DFT results

Sc$_5$Si$_4$ [Cmce, No. 64], (4 0 1) face | r2SCAN | work function 3.94 eV
LaCu$_2$Sn$_2$ [P4/nmm, No. 129], (1 0 0) face | r2SCAN | work function 4.02 eV